Computed values

formula & symmetry & functional & ΔEf [eV per atom] \\
\hline
NaFeTcCl6 & C2 & r2SCAN+U & -1.26 \\
Cr7V5O24 & P1 & r2SCAN+U & -2.29 \\
Fe2RuSi2 & C2/m & PBE & -0.41 \\
Fe3Rh & Pm-3m & r2SCAN & -0.16 \\